Simulation summary

Formula & System & Theory & Remark & Result \\
\hline
the reaction tmm* → CH2C(CH)CH2* + H* on Ru(10-11) & tmm: trimethylenemethane & rev-vdW-DF2 & this method missed its lab check & reaction barrier measured from the adsorbed reactant 0.47 eV \\
bond cleavage in adsorbed SiHF₃ yielding SiF₃* + H* on the Mo/Si termination of tetragonal MoSi₂(110) & - & RPBE//rev-vdW-DF2 & it probably has a faster way to split; DFT didn't follow the whole path; an earlier saddle may be higher & reaction barrier measured from the adsorbed reactant 1.06 eV; ETS − E(gas-phase reactant) 0.55 eV \\
the reaction Si2Cl6* → 2 SiCl3* on Si-terminated CoSi2(111) & - & r2SCAN+rVV10//rev-vdW-DF2 & the same calculation in rev-vdW-DF2 missed its lab check; only an estimate, as no saddle converged & reaction barrier measured from the adsorbed reactant 1.80 eV; ETS − E(gas-phase reactant) 1.29 eV \\
CC(O)CHC(CF₂)O(ads) → CHC(CF₂)O(ads) + CCO(ads) on Cu(111) & - & RPBE//rev-vdW-DF2 & a lower path, on which other bonds change too, may exist & reaction barrier measured from the adsorbed reactant 0.84 eV \\